Sr3Ag2Sn2P4 in P-3m1 by AM05 => electronic DOS in a window of about ±0.4 eV centered on the Fermi energy 0.316 states/eV per atom